DFT results

MACE-MPA-0 (machine-learned potential) gives cubic Laves phase ZrFe₂ (ε_[110] = -0.75%, uniaxial) an elastic strain energy of 0.444 meV per atom and a tension-positive uniaxial stress of -1.282 GPa. CHGNet 0.3.0 (machine-learned potential) predicts that oxyvanite (V₃O₅) (-2% (001) biaxial strain) has an elastic strain energy of 3.523 meV per atom and an average in-plane normal stress (+ tensile, − compressive) of -2.483 GPa. CHGNet 0.3.0 (machine-learned potential) gives MnFe₂Ni [P4/mmm] (+2% [001] uniaxial strain, lateral dimensions fixed) an elastic strain energy of 2.154 meV per atom and a tension-positive uniaxial stress of 3.683 GPa. PET-MAD-S 1.6 (machine-learned potential) predicts that V2O3 [R-3m] (+0.8% biaxial strain in the (0001) plane) has an elastic strain energy of 2.207 meV per atom and an average in-plane normal stress (+ tensile, − compressive) of 2.520 GPa.